DFT results

With RPBE, we obtain for Si diffusion along the Σ11 (332)[1-10] symmetric tilt grain boundary in bcc W (remark: the same calculation in r2SCAN missed its lab check) a migration energy of the Si–vacancy pair on W sites along [1$\bar{1}$0] of 2.19 eV, a migration energy of the Si–vacancy pair on W sites along [11$\bar{3}$] of 1.78 eV, an E$_{m}$(Si_i) along [1$\bar{1}$0], interstitial or interstitialcy of 3.44 eV and an E$_{m}$(Si_i) along [11$\bar{3}$], interstitial or interstitialcy of 2.03 eV.